formula & case & functional & remark & result \\
\hline
SiBr adsorbate on the silicon-terminated (111) face of TiSi2 in the C54 structure & - & rev-vdW-DF2 & - & shortest Si-Si bond length at the adsorbate/surface interface 2.36 Å; shortest Si–Ti bond length between adsorbate and surface 2.57 Å; intramolecular Si–Br bond length of the adsorbed species 2.25 Å \\
amorphous In-Ga-Zn oxide (In:Ga:Zn = 3:1:1) & O atom (bonded to 3 In and 1 Zn; 3.50 Å from the defect) at an O vacancy (charge 0; the missing O was bonded to 3 In; nearest metals In at 1.7 Å, In at 1.8 Å, In at 2.2 Å, In at 3.2 Å and Ga at 3.6 Å) & r²SCAN & not checked against measurements; a learned potential made the glass; with the core hole its sign may differ & initial-state ΔBE(O 1s) vs. the O mean in the defect-free film 0.33 eV; initial-state contribution to the O 1s binding energy shift, referenced to the same atom with no defect present -0.14 eV \\